DFT results

Co₁₂V₂P₇ (P6̄)
functional: DFT (r2SCAN)
vanadium 3d density of states at the Fermi energy per eV per vanadium atom: 1.23
cobalt 3d density of states at the Fermi energy per eV per cobalt atom: 0.15
phosphorus 3p density of states at the Fermi energy per eV per phosphorus atom: 0.053

ordered Hf₀.₅Zr₀.₅Zn (Fm3̄m)
functional: DFT (r2SCAN)
hafnium 5d density of states at the Fermi energy per eV per hafnium atom: 0.30
zirconium 4d density of states at the Fermi energy per eV per zirconium atom: 0.26
zinc 3d density of states at the Fermi energy per eV per zinc atom: 0.005

LaAg2SnGe (I4mm)
functional: DFT (r2SCAN)
lanthanum 5d density of states at the Fermi energy per eV per lanthanum atom: 0.43
lanthanum 4f density of states at the Fermi energy per eV per lanthanum atom: 0.080
silver 4d density of states at the Fermi energy per eV per silver atom: 0.044
tin 5s density of states at the Fermi energy per eV per tin atom: 0.020
tin 5p density of states at the Fermi energy per eV per tin atom: 0.28
germanium 4s density of states at the Fermi energy per eV per germanium atom: 0.018

Ba2Rh3InSn4 (P-4m2)
functional: DFT (r2SCAN)
barium 5d density of states at the Fermi energy per eV per barium atom: 0.59
rhodium 4d density of states at the Fermi energy per eV per rhodium atom: 0.84
indium 5s density of states at the Fermi energy per eV per indium atom: 0.030
indium 5p density of states at the Fermi energy per eV per indium atom: 0.24
tin 5s density of states at the Fermi energy per eV per tin atom: 0.038
tin 5p density of states at the Fermi energy per eV per tin atom: 0.59